According to r²SCAN, Si (Fd-3m) doped with 0.781 at.% substitutional Ga (3.9×10²⁰ cm⁻³) (ordered neutral dopants, r2SCAN lattice parameters of the pristine host, site symmetry -43m) (remark: not checked against measurements) has a mean nearest-neighbor distance of Ga of 2.380 Å, a displacement of Ga from the lattice site of 0.00 Å and a mean nearest-neighbor distance of the replaced atom in the undoped host of 2.357 Å.

According to r²SCAN, InAs:Ga (F-43m, [Ga] = 1.1×10²¹ cm⁻³, 6.25% of the In sublattice) (periodically repeated neutral dopants, r2SCAN+rVV10 lattice constants of the pristine host, site symmetry -43m) (remark: not checked against measurements) has a mean nearest-neighbor distance of Ga of 2.492 Å, a displacement of Ga from the lattice site of 0.00 Å and a mean nearest-neighbor distance of the replaced atom in the undoped host of 2.634 Å.